With ωB97X-D3(BJ), we obtain for gaseous AuMe3(PMe3) (name: trimethyl(trimethylphosphine)gold) a zero-point energy of 6.148 eV. Calculations on the Σ33 (441)[1-10] symmetric tilt grain boundary in CsCl-type IrAl with DFT-r2SCAN yield a radius of the largest interstitial hole, to the nearest nucleus of 2.25 Å. Calculations on Si2Cl6 on the Si(100)-(2×1):Cl surface, one Cl on every dimer atom (coverage 0.85 per nm², intact) with r2SCAN+rVV10 (remark: not checked against measurements) yield an adsorption energy (negative if bound) of -0.41 eV. With rev-vdW-DF2, we obtain for CH3CH(CH3)NC(CH3)NC(CH3)CH3 adsorbed on δ-Ni2Si(100) (b < a < c setting) with Ni termination a shortest bond from adsorbate C to surface Ni of 2.04 Å, a shortest bond from adsorbate N to surface Ni of 1.90 Å, a longest C-C bond length within the adsorbate of 1.53 Å and a longest C-N bond length within the adsorbate of 1.49 Å. With DFT-HSE06, we obtain for the Si_O defect in α-TeO2 (space group P41212) (remark: this charge state isn't settled) a distance from the Si atom to its nearest neighbour, O (charge +4) of 1.61 Å, a displacement of the Si atom from the lattice site (charge +4) of 1.69 Å, a distance from the Si atom to its nearest neighbour, O (charge +1) of 1.60 Å, a displacement of the Si atom from the lattice site (charge +1) of 1.89 Å, a distance from the Si atom to its nearest neighbour, O (charge 0) of 1.60 Å and a displacement of the Si atom from the lattice site (charge 0) of 1.92 Å. With DFT-r2SCAN, we obtain for a Zn atom (bonded to 4 O; 3.61 Å from the defect) at an O vacancy holding two H (charge 0; as two H on metals; the missing O was bonded to 2 Ga and 1 Zn; nearest metals Ga at 1.9 Å, Zn at 2.1 Å, Ga at 2.5 Å, Ga at 3.1 Å and Zn at 3.4 Å) in amorphous InGaZnO4 (remark: not checked against measurements; a learned potential made the glass; with the core hole its sign may differ) an initial-state Zn 1s binding-energy shift (relative to its element's mean in the defect-free film) of 0.40 eV and an initial-state Zn 1s binding-energy shift (relative to the same atom without the defect) of 0.22 eV. Calculations on an ordered monolayer of the carboxylic acid C9H18O2 (R-COOH → RCOO* + ½ H2, R = octyl) on pristine (0001) facet of Ru (5.29 molecules per nm², 1 per cell) with rev-vdW-DF2 (remark: this kind of calculation missed its lab check; such tilts were far too large) yield a tilt of the tails from the surface normal of 23 degrees. With transition-state theory on optB88-vdW//r2SCAN+rVV10, we obtain for MoO2Br2 adsorbed on a-Si3N4 slab terminated by NH2 (4.3 nm⁻²) and NH (4.3 nm⁻²) (1.16 nm² cell, gas at 10 Pa) (remark: not checked against measurements; one patch of a glass that a learned potential made; the slab has a lower form) a log10 of the equilibrium fractional coverage by the intact molecule, ignoring reactions (250 °C) of -0.6. With HSE06 on r2SCAN geometries, we obtain for an O atom (bonded to 1 Ga and 3 Zn at 1.86 to 2.02 Å) in amorphous indium gallium zinc oxide with an atomic ratio of In:Ga:Zn = 1:1:2 (defect-free, quenched sample 5) (remark: such values missed their lab check; a learned potential made the glass) a quadrupole coupling C_Q of ¹⁷O of 3.05 MHz. Calculations on polar orthorhombic (Pca21) HfO2 with Sr on 3.12% of the cation sites and compensating vacancies on 1.56% of the O sites (clamped to the polar phase's (111) plane at +3% biaxial strain, in its own lowest orientation, one quasi-random Hf31SrO63 cell) with r2SCAN+rVV10 (remark: not checked against measurements) yield a shortest edge of the pseudocubic cell of 5.087 Å, a middle edge of the pseudocubic cell of 5.115 Å and a longest edge of the pseudocubic cell of 5.313 Å. With optB88-vdW//rev-vdW-DF2, we obtain for SiH3Cl adsorbed on Si-terminated HfSi(210) (axes b < c < a) (remark: the same calculation in rev-vdW-DF2 missed its lab check) an adsorption energy (negative if bound) of -1.49 eV and a formation energy (against SiH4(g), HCl(g) and H2(g)) of -2.28 eV. With ωB97M-V/C-PCM//B3LYP-D4, we obtain for the aqueous cleavage of the Si-H bond of SiH(GeH3)F-H (a cluster model of SiGe) by HF2⁻ (3 further explicit waters, etchant at 1 mol/L, associative path) (remark: this method missed its lab check; in ωB97M-V/SMD it lies below a neighboring minimum, so is no barrier from that side) a Gibbs energy of the first transition state relative to the separated reactants (Si-F forms and H transfer, 25 °C) of 26.4 kJ/mol. With r2SCAN+rVV10, we obtain for MoO2Cl2 adsorbed on a full inhibitor layer of pyrrole (bound by pyrrole → C4H4N* + ½ H2; 3.9 per nm²) on clean TiN(100) (1.78 nm² cell) (remark: not checked against measurements; the inhibitors move aside, over an unknown barrier) a molecular adsorption energy (negative if bound) of -2.40 eV. With r2SCAN+rVV10, we obtain for magnesium- and silicon-codoped wurtzite GaN, with 8.33% and 8.33% of cation sites occupied, respectively ((0001) film at -2% biaxial strain, one quasi-random Ga40Mg4Si4N48 cell) a density of 5.832 g/cm³, an effective polar phonon frequency (perpendicular to c) of 587 cm-1 and an effective polar phonon frequency (along c) of 553 cm-1. With PBE0-D4//rev-vdW-DF2, we obtain for solid W(C16H20)(Me)2 (C16H20 has SMILES CC(C)(c1ccc[cH-]1)C(C)(C)c1ccc[cH-]1) (molecular crystal, space group P21/c, 4 formula units per primitive cell) (remark: the same calculation in rev-vdW-DF2 missed its lab check on differences between like compounds) a static sublimation energy (no vibrations) of 103.0 kJ/mol, a sublimation enthalpy at 298 K (estimated as the static energy minus 2RT) of 98.0 kJ/mol and a D4 dispersion part of the static sublimation energy of 114.7 kJ/mol. Calculations on a Ga atom (in CH3Ga; bonded to C, and to 3 Rh of the surface) of reacted GaMe3 (split into CH3Ga (on Rh) and 2 × CH3 (on Rh)) on pristine rhodium (111) substrate (coverage 1.01 per nm²) with r2SCAN on r2SCAN+rVV10 geometries (remark: other products may be lower) yield a Bader charge of Ga (ground state) of 0.82 e, a Bader charge of Ga (with the core hole, counting its charge) of 0.77 e and an adsorbate's gain of Bader electrons with the core hole (which overstates the charge transfer) of 1.02. With DFT-r2SCAN, we obtain for an O atom (bonded to 3 In and 1 Zn; to 2 In and 1 Zn without the defect; 3.71 Å from the defect) at an O vacancy holding one H (charge -1; as H on metal; the missing O was bonded to 2 In, 1 Ga and 1 Zn; nearest metals Zn at 1.8 Å, In at 1.8 Å, Zn at 2.5 Å, In at 2.7 Å and In at 3.5 Å) in amorphous In-Ga-Zn oxide (In:Ga:Zn = 4:1:1) (remark: not checked against measurements; a learned potential made the glass; it may ionize in a larger cell; metals trap two of the electrons, and in HSE06 such forms are almost never as stable as charge +1; without the cell's charged background, about 0.2 eV higher per unit of positive charge; with the core hole its sign may differ) an initial-state O 1s binding-energy shift (relative to its element's mean in the defect-free film) of -0.33 eV and an initial-state O 1s binding-energy shift (relative to the same atom without the defect) of 0.12 eV. Calculations on the second transition state in the aqueous cleavage of the Si-N bond of Si(NH2)3-NHSi(NH2)3 (a cluster model of silicon nitride) by acid hydrolysis with H3O⁺ (3 further explicit waters, etchant at 1 mol/L, associative path; at this point: H transfer) with ωB97M-V/SMD//B3LYP-D4 yield a Si-N Wiberg bond order (bond to the leaving group) of 0.72, an intrinsic atomic orbital charge on the central Si of 1.72 e and an intrinsic atomic orbital charge on the leaving N of -1.19 e. Calculations on MoOI4 on Si-terminated Mo5Si3(110) with rev-vdW-DF2 (remark: some starts fell apart, so it may be short-lived) yield a shortest bond from adsorbate Mo to surface Si of 2.52 Å, a shortest bond from adsorbate Mo to surface Mo of 3.17 Å, a shortest bond from adsorbate I to surface Mo of 2.76 Å, a shortest bond from adsorbate I to surface Si of 2.73 Å, a shortest bond from adsorbate O to surface Si of 1.65 Å and a longest Mo-I bond length within the adsorbate of 2.97 Å. Calculations on diffusion of Ge along the Σ9 (221)[1-10] symmetric tilt grain boundary of fcc Cu with RPBE (remark: the same calculation in r2SCAN missed its lab check) yield a migration barrier of the pair of substitutional Ge and a vacancy on Cu sites (along [1-10]) of 0.38 eV, a migration barrier of the pair of substitutional Ge and a vacancy on Cu sites (along [11-4]) of 0.44 eV, a migration barrier of the Ge interstitial or interstitialcy (along [1-10]) of 0.34 eV and a migration barrier of the Ge interstitial or interstitialcy (along [11-4]) of 0.44 eV. Calculations on the gas-phase ligand exchange PtCl2(CO)2 + Zn(C2H5)2 → Pt(C2H5)Cl(CO)2 + Zn(C2H5)Cl with PW6B95-D3(BJ)//ωB97X-D3(BJ) (remark: not checked against measurements) yield a reaction enthalpy at 298 K of -110.0 kJ/mol. Calculations on gaseous Zr(MeCp)2(OMe) (name: methoxobis(methylcyclopentadienyl)zirconium) with binary-encounter-Bethe (BEB) theory on Hartree-Fock orbitals with an ωB97M-V threshold (remark: not checked against measurements; Hartree-Fock's electronic state may differ from DFT's) yield a peak total electron-impact ionization cross section of 36.0 Å² and an electron energy at the peak of the ionization cross section of 74 eV. Calculations on Al(CH3CH(CH2)CH3)I2* on Al/Sc-terminated Al3Sc(111) with r2SCAN+rVV10//rev-vdW-DF2 (remark: the same calculation in rev-vdW-DF2 missed its lab check on binding energies; some starts fell apart, so it may be short-lived) yield a harmonic free energy of adsorption at 10 Pa (200 °C) of -1.06 eV, a harmonic free energy of adsorption at 10 Pa (300 °C) of -0.78 eV and a harmonic free energy of adsorption at 10 Pa (400 °C) of -0.49 eV. With RPBE, we obtain for a lone iridium adatom at an A step on Ir(111) whose edge has aluminum in every second site (remark: the same calculation in r2SCAN+rVV10 missed its lab check on barriers; the adatom is metastable, as it's lower once it enters or rearranges the surface; the added element's arrangement is assumed) a hopping barrier on the upper terrace of 0.357 eV, a hopping barrier along the step's foot of 1.245 eV, a barrier for descending the step by a hop, from its upper edge of 0.875 eV, a Ehrlich-Schwoebel barrier by a hop (descent saddle less terrace saddle) of -0.118 eV, a barrier for descending the step by exchange, from its upper edge of 0.259 eV and a Ehrlich-Schwoebel barrier by exchange (descent saddle less terrace saddle) of -0.734 eV.